compound	case	theory	remark	mixing enthalpy ΔH_mix with respect to NbWS4 and NbWTe4 in the same 2D structure [meV per atom]
NbWTeS3	isolated sheet	DFT (PBE)	doubtful: it includes the strain energy of another functional's geometry	18.57
NbWTe2S2	sheet	DFT (PBE)	doubtful: it includes the strain energy of another functional's geometry	-4.352
NbWTe3S	isolated sheet	DFT-LDA	-	16.31